Simulation summary

4H-silicon carbide [P63mc], interstitial hydrogen complexed with vanadium on the silicon site, 4H polytype, charge -2, spin 1, on the quasi-cubic site of Si, about Cs symmetry, nucleus: Si with 4 C at 1.82 to 1.91 Å, 3.08 Å from the atom with the most spin, mean of 2 alike by HSE (remark: the isotropic part lacks core polarization) => eigenvalue of A(²⁹Si) closest to zero -13.5 MHz, ²⁹Si hyperfine parameter A2 (principal values ordered by magnitude) -13.7 MHz, silicon-29 hyperfine interaction along the principal axis of strongest coupling -16.1 MHz
a shorted capacitor of tetragonal (P4mm) PbZr0.5Ti0.5O3 (001) between Ir-ended IrAl(001) electrodes, 17 cation planes thick, ending in PbO, ordered alloy, CsCl-type IrAl strained to fit the film, abrupt single-domain model by TASK on r²SCAN+rVV10 geometries (remark: the same calculation in r2SCAN+rVV10 missed its lab check; the electrode is strained by up to 5.7%; includes any change in the interface's bonding) => switching-induced shift of the electron injection barrier (P away from minus toward the electrode) -0.17 eV
overall reaction 3 ZrI4(g) + 2 SiCl4(g) + 6 H2(g) ⟶ ZrSi2(s) + 2 ZrCl4(g) + 12 HI(g) by RPBE//rev-vdW-DF2 (remark: this method missed its lab check, putting depositions too far uphill) => electronic energy change of the reaction, ΔE 7.80 eV, reaction free energy at 200 °C with each gas at 1 bar 5.14 eV, reaction free energy at 300 °C with each gas at 1 bar 4.66 eV, reaction free energy at 400 °C with each gas at 1 bar 4.18 eV
hydroxylated (-111)-oriented monoclinic HfO2 surface with 2.3 × 10¹⁴ terminal and 2.3 × 10¹⁴ bridging OH per cm², band of the antisymmetric Hf-O stretch of O bonded to three Hf and Mo (mixed with the Mo-O stretch of OH bonded to Hf and Mo; the 3rd highest in wavenumber of 3 such; one mode per cell) at the reacting site after the step O-MoF5* + H2O → O-MoF4(OH)* + HF (earlier: MoF6 binds at O-H and loses F as HF), 1.3 nm² cell by r²SCAN+rVV10 (remark: other bonds also changed, which the equation doesn't show; the product may have lower forms) => mean bond distance of the stretching bonds 2.279 Å, interatomic force constant along the bond axis, from the Cartesian Hessian 1.4 eV/Å²
H abstraction from the hfac ligand, Rh(hfac)(CO)2* → Rh(CF3C(O)CC(CF3)O)(CO)2* + H*, on Al-covered Rh(111) (11.4 nm⁻²), 1.57 nm² cell, hfac: hexafluoroacetylacetonate by optB88-vdW//rev-vdW-DF2 (remark: the same calculation in rev-vdW-DF2 missed its lab check on clean surfaces' barriers; the surface itself rearranges; it may split as it lands; the layer has a lower arrangement that the search missed; the layer rearranges into a higher form than its reference, and a lower one may exist; the search may have missed a lower arrangement of the layer) => ETS − EIS, with the adsorbed reactant as initial state 2.32 eV
ZrSiO4 [I41/amd], F on O's site next to F on O's site, charge +1, spin 1/2, about C2 symmetry, nucleus: O with 1 Si at 1.63 Å and 2 Zr at 2.14 to 2.25 Å, 4.28 Å from the atom with the most spin, mean of 2 alike by r²SCAN on HSE06 geometries (remark: this charge is never the stable one; in a test radical the isotropic part was over 25% off the all-electron value) => isotropic hyperfine interaction with the oxygen-17 nucleus -1.37 MHz, axial component of the ¹⁷O hyperfine tensor, (A∥ − A_iso)/2 -0.11 MHz
adsorbate-free Ir(111) surface, ordered monolayer of the carboxylic acid C13H10O2 (R-COOH → RCOO* + ½ H2, R = biphenyl-4-yl) by BEEF-vdW on rev-vdW-DF2 geometries (remark: not checked against measurements; a thicker slab probably binds a little more strongly; a small difference, which magnifies errors) => reaction energy ΔEr per molecule inserted into the monolayer (from 3.93 to 4.49 molecules/nm², negative if downhill) 0.3 eV, reaction energy ΔEr per molecule inserted into the monolayer (from 4.49 to 5.24 molecules/nm², negative if downhill) 1.5 eV
monoclinic gallium(III) oxide, vacancy–indium complex (V(Ga)–In(Ga)), charge -1, spin 1, on the Ga site with 4 O at a mean 1.84 Å and the Ga site with 6 O at a mean 2.00 Å, about Cs symmetry, nucleus: O with 4 Ga at 1.87 to 2.09 Å, 2.74 Å from the atom with the most spin, mean of 2 alike by DD-PBE0 on HSE06 geometries => isotropic hyperfine interaction with the oxygen-17 nucleus -2.33 MHz, axial component of the ¹⁷O hyperfine tensor, (A∥ − A_iso)/2 -2.29 MHz, eQV_zz/h at the ¹⁷O nucleus -2.16 MHz, ∫(ρ↑ − ρ↓) dV over the atom's Voronoi cell 0.023 electrons
bare Ru(0001), band of the C-O stretch of CO bonded to Ni (one mode per cell) at the reacting site after the step Ni(CO)4 → Ni(CO)3* + CO*, 1.0 nm² cell by GGA-PBEsol (remark: the product may have lower forms) => mean bond distance of the stretching bonds 1.149 Å
periclase (magnesium oxide), germanium on the magnesium site (Ge(Mg)), charge +1, spin 1/2, about Oh symmetry, nucleus: O with 1 Ge at 2.08 Å and 5 Mg at 2.13 to 2.15 Å, 2.08 Å from the atom with the most spin, mean of 6 alike by HSE (remark: this charge is never the stable one) => isotropic hyperfine interaction with the oxygen-17 nucleus -92.0 MHz, axial component of the ¹⁷O hyperfine tensor, (A∥ − A_iso)/2 -15.2 MHz, eQV_zz/h at the ¹⁷O nucleus -2.67 MHz, quadrupole asymmetry parameter 0.00, ∫(ρ↑ − ρ↓) dV over the atom's Voronoi cell 0.093 electrons, s-orbital spin population in the atom's PAW sphere 0.011 electrons
SiO2 on Si(001), Si atom (bonded to 1 P at 2.29 Å and 3 Si at 2.33 to 2.36 Å; bonded to the added P; 2.5 Å into the Si from the interface) at a Si dangling bond (backed by two Si and one O) with P in place of the Si (charge 0; 1.1 Å into the Si from the interface) in a stack by HSE06 ΔSCF (remark: atoms' shifts narrowly missed their lab check; one small model of the interface; the frozen core made Si's shifts 12% too large in test molecules) => Si 2p XPS chemical shift from the mean binding energy inside the defect-free silicon -0.02 eV
amorphous SiO2 with 4.1 F per nm², C atom (bonded to 3 H and O) of intact adsorbed Hf(MeCp)2Me(OMe), coverage 0.69 per nm² by HSE06 ΔSCF on r²SCAN+rVV10 geometries (remark: its lab check passed, but had no case like this; one small patch, and a learned potential made the glass; the surface is metastable, as it has a lower form; partly dissociated, with a bond stretched by over 18%) => C 1s binding energy (referenced to the vacuum level of the adsorbate-free surface, calibrated to one measured line) 292.27 eV
bare rutile TiO2(110), In atom (in C2H6In; bonded to 2 C, and to 2 O of the surface) of the adsorbed product of the step InMe3 → InMe2* + Me*, coverage 0.87 per nm² by HSE06 ΔSCF on r²SCAN+rVV10 geometries (remark: not checked against measurements; the product may have lower forms) => ΔBE(In 3d5/2) vs. In bonded to 3 C in InMe3(g) 0.14 eV
amorphous In-Ga-Zn oxide (In:Ga:Zn = 3:1:2), O atom (bonded to 2 In, 1 Ga and 1 Zn; 3.23 Å from the defect) at an O vacancy holding one H (charge -1; as H on metal; the missing O was bonded to 3 In; nearest metals In at 1.9 Å, In at 2.2 Å, In at 2.2 Å, Zn at 3.5 Å and Zn at 3.5 Å) by HSE06 on r²SCAN geometries (remark: such values missed their lab check; a learned potential made the glass; it may ionize in a larger cell; metals trap two of the electrons, and in HSE06 such forms are almost never as stable as charge +1; includes a lasting rearrangement of the glass) => ¹⁷O quadrupole coupling C_Q (eQV_zz/h) -2.37 MHz
TiN [Fm-3m], ordered alloy with Si on 1 of 8 N sites, neutral Ti8N7Si cell of symmetry Fm-3m, in tension along [100], other stresses relaxed by RPBE (remark: not checked against measurements; earlier instabilities weren't tested; the pure host has one before its peak) => ideal strength in tension (first peak of the true stress vs. strain curve) 24.5 GPa, engineering tensile strain at peak stress 15 %, relative change in theoretical tensile strength σth vs. the pure host -7.2 %
perovskite (SrHfO3)_8 cell with Zn occupying 1 and Ta occupying 2 of the Hf positions, lowest arrangement found, stress-free, space group P-1, pseudocubic axes a ≤ b ≤ c, single domain at 0 K and fixed strain by GGA-PBEsol (remark: the same calculation in r2SCAN+rVV10 missed its lab check) => smallest principal component of the static permittivity tensor 31.3, second-largest principal static dielectric constant 34.1, static dielectric constant εs (largest principal component) 40.7